{"compound": "monoclinic Ta2Ti3C4(001)", "space_group": "C2/m, monoclinic", "system": "d_slab = 6.5 Å", "method": "r2SCAN+SOC", "remark": "doubtful: it includes the strain energy of another functional's geometry", "surface energy [J/m²]": 2.7}
{"compound": "hexagonal Al3Ga2PtSc3(10-10)", "space_group": "P-62m, hexagonal", "system": "d_slab = 11.5 Å", "method": "HSE12", "remark": "doubtful: it includes the strain energy of another functional's geometry", "surface energy [J/m²]": 1.8}